First-principles data

At the PBE level, CsTl$_2$VS$_4$ (I-42m) shows a total magnetic moment per atom of 0.00 μB per atom.
According to r2SCAN+U, K2Mn2O3(SeO3)2 (R3m) has a total magnetic moment per atom of 0.00 μB per atom.
According to r2SCAN+U, Cs2CdVF6 (Fm-3m) (remark: the magnetic order is undecided) has a total magnetic moment per atom of 0.30 μB per atom.
At the r2SCAN level, orthorhombic lead chloride shows a total magnetic moment per atom of 0.00 μB per atom.